Computed values

H at the coherent interface of Rh(111) with Ru(0001), one solute atom per 0.75 nm², matched at 1:1 surface cells, rotated by 0°, Ru strained by -0.6% and -0.6%
functional: RPBE
remark: the same calculation in r2SCAN missed its lab check; an idealized interface, with no sites tried inside the Ru; the conductor would break within itself first
Δ(2γ_int) per solute atom in the Rice-Wang model, solute on the Rh fracture surface (negative = embrittling): -0.72 eV

interstitial C at the Σ5 (310)[001] symmetric tilt grain boundary in CsCl-type RuAl, one solute atom per 0.84 nm²
functional: RPBE
remark: not checked against measurements
Rice-Wang change in work of separation per solute atom, solute at its most stable site on either fracture surface (negative if embrittling): -0.76 eV

Mo at the (21-31) twin boundary in hcp Ru, one solute atom per 0.93 nm²
functional: r²SCAN
remark: only its sign was checked against measurements; the host has moments that may be an artifact
Rice-Wang change in work of separation per solute atom, solute at its most stable site on either fracture surface (negative if embrittling): 0.00 eV
areal change in separation energy caused by the solute, for the most favorable site on either fracture surface: 0.00 J/m2

As replacing Si at the (112)[1-10] STGB in C11b WSi2, one solute atom per 0.82 nm²
functional: RPBE
remark: not checked against measurements
Rice-Wang change in work of separation per solute atom, solute at its most stable site on either fracture surface (negative if embrittling): -1.15 eV

Te at the fcc Cu Σ5 (210)[001] symmetric tilt GB, one solute atom per 0.86 nm²
functional: GGA-PBEsol
remark: only its sign in r2SCAN was checked against measurements
Rice-Wang strengthening energy per solute atom (positive = strengthening, negative = embrittling), solute left at its as-cleaved site: -2.10 eV

Mn at the Σ5 (210)/[001] symmetric tilt GB in body-centred cubic Mo, one solute atom per 0.89 nm²
functional: GGA-PBEsol
remark: only its sign in r2SCAN was checked against measurements; the fracture surfaces are metastable
Rice-Wang strengthening energy per solute atom (positive = strengthening, negative = embrittling), solute left at its as-cleaved site: 0.10 eV

Cl substituting for Si at the coincidence interface of B20 CoSi(001) with Ti-terminated TiN(111), one solute atom per 1.15 nm², matched at 6:15 surface cells, rotated by 0°, TiN strained by 1.5% and -2.4%
functional: RPBE
remark: the same calculation in r2SCAN missed its lab check; an idealized interface, with no sites tried inside the TiN; the interface was relaxed in a higher electronic state; the conductor would break within itself first
ΔW_sep per solute atom (Rice-Wang), solute on the CoSi fracture surface, negative for embrittlement: -2.43 eV

Co solute at the Σ9(114)[1-10] STGB in bcc W, one solute atom per 0.85 nm²
functional: GGA-PBEsol
remark: only its sign in r2SCAN was checked against measurements
Rice-Wang strengthening energy per solute atom (positive = strengthening, negative = embrittling), solute left at its as-cleaved site: 0.00 eV

aluminum on W sites in the tetragonal WSi2(110) / Ti-terminated TiN(111) coincidence interface, one solute atom per 0.71 nm², matched at 4:9 surface cells, rotated by 0.2°, TiN strained by 1.2% and 0.4%
functional: RPBE
remark: the same calculation in r2SCAN missed its lab check; an idealized interface, with no sites tried inside the TiN; the conductor would break within itself first
ΔW_sep per solute atom (Rice-Wang), solute on the TiN fracture surface, negative for embrittlement: 0.01 eV

interstitial B at the coincidence interface of tetragonal MoSi2(110) with Ti-terminated TiN(111), one solute atom per 0.71 nm², matched at 4:9 surface cells, rotated by 0.1°, TiN strained by 0.9% and 0.6%
functional: r²SCAN
remark: this method missed its lab check; an idealized interface, with no sites tried inside the TiN; the conductor would break within itself first
ΔW_sep per solute atom (Rice-Wang), solute on the TiN fracture surface, negative for embrittlement: 0.22 eV
change in interfacial work of separation ΔW_sep per area, solute on the TiN side after fracture: 0.05 J/m2

Bi at the coincidence-site interface formed by joining Cu(111) to Ru(0001), one solute atom per 0.72 nm², matched at 13:12 surface cells, rotated by 16.1°, Ru strained by -2.7% and -2.7%
functional: r²SCAN
remark: this method missed its lab check; an idealized interface, with no sites tried inside the Ru; the conductor would break within itself first
Δ(2γ_int) per solute atom in the Rice-Wang model, solute on the Cu fracture surface (negative = embrittling): -2.39 eV
areal change in interface separation energy caused by the solute, solute left on the Cu surface: -0.53 J/m2

Mn substituting for Co at the coincidence interface of Si-terminated CoSi2(111) with β-Si3N4(0001), one solute atom per 0.49 nm², matched at 4:1 surface cells, rotated by 0°, Si3N4 strained by -1.2% and -1.2%
functional: RPBE
remark: the same calculation in r2SCAN missed its lab check; an idealized interface, with no sites tried inside the Si3N4; the fracture surfaces are metastable
ΔW_sep per solute atom (Rice-Wang), solute on the CoSi2 fracture surface, negative for embrittlement: 0.24 eV

N at the coincidence-site interface formed by joining Rh(111) to Ti(0001), one solute atom per 1.00 nm², matched at 16:13 surface cells, rotated by 13.9°, Ti strained by 1.6% and 1.6%
functional: RPBE
remark: the same calculation in r2SCAN missed its lab check; an idealized interface, with no sites tried inside the Ti; a lower, rearranged form isn't counted; the conductor would break within itself first
Δ(2γ_int) per solute atom in the Rice-Wang model, solute on the Ti fracture surface (negative = embrittling): -1.09 eV

Cl substituting for Co at the coincidence interface of Si-terminated CoSi2(111) with Ti(0001), one solute atom per 0.86 nm², matched at 7:12 surface cells, rotated by 10.9°, Ti strained by -2.2% and -2.2%
functional: RPBE
remark: the same calculation in r2SCAN missed its lab check; an idealized interface, with no sites tried inside the Ti; the partner has distorted; the fracture surfaces are metastable; a lower, rearranged form isn't counted; the interface was relaxed in a higher electronic state; the conductor would break within itself first
Δ(2γ_int) per solute atom in the Rice-Wang model, solute on the Ti fracture surface (negative = embrittling): -4.64 eV

Cu-site Mo at the symmetric tilt grain boundary with (101) boundary plane and [010] tilt axis in θ-CuAl2, one solute atom per 0.92 nm²
functional: RPBE
remark: not checked against measurements; a lower structure of the clean boundary exists
Rice-Wang change in work of separation per solute atom, solute at its most stable site on either fracture surface (negative if embrittling): 0.12 eV

substitutional Cl on Ni sites at the NiAl(110)/3C-SiC(111) interface (Si-terminated SiC), one solute atom per 1.16 nm², matched at 10:14 surface cells, rotated by 10.9°, SiC strained by 1.4% and -0.6%
functional: r²SCAN
remark: this method missed its lab check; an idealized interface, with no sites tried inside the SiC; includes a transfer of charge that parted faces wouldn't have
ΔW_sep per solute atom (Rice-Wang), solute on the SiC fracture surface, negative for embrittlement: -3.20 eV
change in interfacial work of separation ΔW_sep per area, solute on the SiC side after fracture: -0.44 J/m2